Computed values

| Formula | System | Functional | Remark | Result |
|---|---|---|---|---|
| gaseous Ge(OAc) | name: (acetato)germanium | ωB97M-V//ωB97X-D3(BJ) | not checked against measurements | adiabatic EA (anion rearranges during geometry optimization) 0.67 eV |
| gaseous SiHBr2I | name: dibromoiodosilane | B2GP-PLYP-D3(BJ)//ωB97X-D3(BJ) | not checked against measurements | EA_ad 1.13 eV; vertical detachment energy of the anion 2.62 eV |
| gaseous SOF2 | name: thionyl fluoride | r2SCAN-D4//ωB97X-D3(BJ) | this method's mean absolute error is over its lab check's limit | EA_ad 1.27 eV |
| gaseous Zr(MeCp)2(OMe) | name: methoxobis(methylcyclopentadienyl)zirconium | r2SCAN-D4//ωB97X-D3(BJ) | not checked against measurements; more diffuse functions might bind the anion more | EA_ad 0.12 eV; vertical detachment energy of the anion 0.18 eV |
| gaseous Zn(OH)(iPr-amd) | name: (N,N'-diisopropylacetamidinato)(hydroxo)zinc | PBE0-D3(BJ)//ωB97X-D3(BJ) | not checked against measurements; the ion is at best metastable; a dipole-bound anion wouldn't show in this basis | EA_ad -0.18 eV |
| gaseous Al(OAc)3 | name: tris(acetato)aluminium | PBE0-D3(BJ)//ωB97X-D3(BJ) | not checked against measurements; the ion is at best metastable | adiabatic EA (anion rearranges during geometry optimization) -0.47 eV; E(neutral) − E(anion) at the rearranged anion geometry 2.27 eV |
| gaseous MoMe(CO) | name: carbonyl(methyl)molybdenum | r2SCAN-D4//ωB97X-D3(BJ) | not checked against measurements; a ground state's spin is unsure | EA_ad 0.97 eV; vertical detachment energy of the anion 1.24 eV |
| gaseous FeF(CO)4 | name: tetracarbonylfluoroiron | ωB97M-V//ωB97X-D3(BJ) | not checked against measurements; the double hybrid and the other functionals disagree | EA_ad 2.04 eV; vertical detachment energy of the anion 3.02 eV |
| gaseous ZnEt(iPr) | name: ethyl(isopropyl)zinc | r2SCAN-D4//ωB97X-D3(BJ) | not checked against measurements; more diffuse functions might bind the anion more; the ion is at best metastable | EA_ad -0.29 eV; vertical detachment energy of the anion 0.26 eV |
| gaseous SiHF3 | name: trifluorosilane | PBE0-D3(BJ)//ωB97X-D3(BJ) | this method's mean absolute error is over its lab check's limit; the ion is at best metastable | EA_ad -0.59 eV |
| gaseous SiMe2(O2CH) | name: (formato)dimethylsilicon | ωB97M-V//ωB97X-D3(BJ) | not checked against measurements | adiabatic EA (anion rearranges during geometry optimization) 1.48 eV |
| gaseous HfEt(NMe2)3 | name: tris(dimethylamido)(ethyl)hafnium | PBE0-D3(BJ)//ωB97X-D3(BJ) | not checked against measurements; the ion is at best metastable | EA_ad -0.62 eV; vertical detachment energy of the anion 0.39 eV |
| gaseous ScCl(NEtMe) | name: chloro(ethylmethylamido)scandium | ωB97M-V//ωB97X-D3(BJ) | not checked against measurements | adiabatic EA (anion rearranges during geometry optimization) 0.86 eV |
| gaseous CH3CHNCHNHCH(CH3)2 | - | ωB97M-V//ωB97X-D3(BJ) | not checked against measurements; the ion is at best metastable | EA_ad -0.04 eV |
| gaseous GeMe2(OtBu) | name: (tert-butoxo)dimethylgermanium | ωB97M-V//ωB97X-D3(BJ) | not checked against measurements | EA_ad 1.60 eV |
| gaseous FeH2(CO)2 | name: dicarbonyldihydridoiron | ωB97M-V//ωB97X-D3(BJ) | not checked against measurements; unsure, as CCSD(T) disagrees; spin-contaminated | EA_ad 1.43 eV |